- dissociation of adsorbed cyclo[C(CH3)CH2CH2CH2CH2] into cyclo[C(CH3)CH2CH2CH2CH]* and H* on Ru(0001): optB88-vdW//rev-vdW-DF2 (remark: not checked against measurements) reaction energy (each species adsorbed separately) -0.60 eV
- *SiHF3 → *SiHF2 + *F over Mo(110): r2SCAN+rVV10//rev-vdW-DF2 (remark: not checked against measurements) reaction energy (each species adsorbed separately) -1.42 eV